{"formula": "CaGd2Al2O7", "sg": "I4/mmm", "xc": "DFT (r2SCAN)", "magnetic moment [μ_B/atom]": 0.00}
{"formula": "BiRhTe", "sg": "P3m1", "xc": "r2SCAN+rVV10", "crystal density [g cm⁻³]": 9.96, "E_compound − E_competing phases [meV atom⁻¹]": 193, "cohesive energy (E_coh) [eV/atom]": 3.87, "DOS(EF) [per eV per atom]": 0.69, "expt.": "BiRhTe (pyrite type): density = 10.61 g/cm³ (298 K, X-ray density)"}
{"formula": "ThBiAs", "sg": "P4/nmm", "xc": "DFT-PBEsol", "electrical resistivity of a square nanowire 8 nm wide at 300 K [micro-ohm cm]": 40.3}
{"formula": "SnI₂ (tin(II) iodide)", "sg": "C2/m", "xc": "hybrid DFT (HSE06)", "calculated energy gap [eV]": 2.17, "expt.": "band gap = 2.4 eV"}
{"formula": "HgNbO₃", "sg": "P-31m", "xc": "r2SCAN+D4", "crystal density [g cm⁻³]": 6.26, "E_compound − E_competing phases [meV atom⁻¹]": 84}
{"formula": "K2TlSbO3", "sg": "R3", "xc": "hybrid DFT (HSE06)", "calculated energy gap [eV]": 2.49}
{"formula": "β-lead(II) oxide", "sg": "Pbcm", "xc": "DFT (r2SCAN)", "electronic contribution to the dielectric constant from r2SCAN": 6.19}
{"formula": "Li₂Zr₅S₈", "sg": "C2/m", "xc": "DFT (r2SCAN)", "crystal density [g cm⁻³]": 4.27, "E_compound − E_competing phases [meV atom⁻¹]": 49, "cohesive energy (E_coh) [eV/atom]": 5.45, "DOS(EF) [per eV per atom]": 0.43}
{"formula": "MgRhH3", "sg": "Pm-3m", "xc": "DFT-PBEsol", "cell volume per atom [A^3/atom]": 8.4}
{"formula": "HgCd", "sg": "P4/mmm", "xc": "DFT (r2SCAN)", "magnetic moment [μ_B/atom]": 0.00}
{"formula": "Ba₂P₂Se₆ (barium hexaselenohypodiphosphate)", "sg": "P2₁/c", "xc": "r2SCAN+rVV10", "minimum optical phonon frequency at q = 0 [cm-1]": 45, "highest phonon frequency at Γ with the non-analytical term correction [cm-1]": 482}
{"formula": "NbO2I", "sg": "P4mm", "xc": "DFT (r2SCAN)", "clamped-ion dielectric permittivity ε(∞)": 5.66}
{"formula": "LiZnSi", "sg": "P-6m2", "xc": "r2SCAN+rVV10", "crystal density [g cm⁻³]": 3.69, "cohesive energy (E_coh) [eV/atom]": 2.90, "DOS(EF) [per eV per atom]": 0.144}
{"formula": "ZrPtGe", "sg": "Pnma", "xc": "hybrid DFT (HSE06)", "calculated energy gap [eV]": 0.00}
{"formula": "pyrite-type MgSe₂", "sg": "Pa-3", "xc": "hybrid DFT (HSE06)", "calculated energy gap [eV]": 2.64}
{"formula": "AuHgGaP₂", "sg": "I2₁2₁2₁", "xc": "DFT (r2SCAN)", "cell volume per atom [A^3/atom]": 20.0}
{"formula": "BaSnS₂", "sg": "Cc", "xc": "r2SCAN+rVV10", "crystal density [g cm⁻³]": 4.51, "E_compound − E_competing phases [meV atom⁻¹]": 16, "cohesive energy (E_coh) [eV/atom]": 4.48, "expt.": "BaSnS2 (monoclinic, P21/c): density = 4.6298 g/cm³ (X-ray density)"}
{"formula": "Li₂BaSi", "sg": "Pmmn", "xc": "DFT (r2SCAN)", "heat of formation [eV/atom]": -0.34}
{"formula": "Li₃Ga₈", "sg": "Immm", "xc": "a learned potential, which relaxed it where DFT didn't", "volume V from ML-potential-only geometry optimization [A^3/atom]": 17.28, "formation energy after relaxation with a machine-learned potential only [eV/atom]": -0.143, "ML-potential energy above competing phases at the potential's own optimised structure [meV atom⁻¹]": 73}
{"formula": "RbAuTe", "sg": "Cmcm", "xc": "hybrid DFT (HSE06)", "calculated minimum direct band gap [eV]": 1.91}
{"formula": "Li₅Ir₂PdPt₂", "sg": "P-6m2", "xc": "r2SCAN+rVV10", "signed spin polarisation of the current (majority +, minority −) [%]": 0.0, "root-mean-square band velocity at EF [10⁵ m/s]": 7.28, "minimum directional plasma frequency [eV]": 0.47, "product of bulk resistivity and electron mean free path [10⁻¹⁶ Ω m²]": 9.6, "minimum ρλ over the transport axes [10⁻¹⁶ Ω m²]": 6.4, "resistivity scaling figure of merit ρ0 × λ (worst axis) [10⁻¹⁶ Ω m²]": 624.2}
{"formula": "Rb2WO4", "sg": "C2/m", "xc": "r2SCAN, of the electrons alone, at long wavelengths", "refractive index (RI)": 1.594, "birefringence magnitude": 0.011}
{"formula": "NaZnNi₃O₅", "sg": "P-1", "xc": "DFT (r2SCAN)", "calculated energy gap [eV]": 0.41}
{"formula": "CdZnSeS", "sg": "Pmm2", "xc": "DFT (r2SCAN)", "effective mass of electrons [m_e]": 0.15}